First-principles data

- amorphous SiO₂ with 4.1 OH/nm², inhibitor layer of 2,2,6,6-tetramethyl-3,5-heptanedione (enol) (bound by Hthd + OH* → C11H19O2* + H2O), 1.45 nm² cell: r²SCAN+rVV10 (remark: this method missed its lab check on layers' densities and losses; one patch of a glass that a learned potential made; the full layer is unfavourable at 200 °C and 100 Pa; the slab has a lower form) saturation packing density, limited by available sites or by a loss of over 0.6 eV in energy gain relative to the first molecule 1.4 molecules per nm²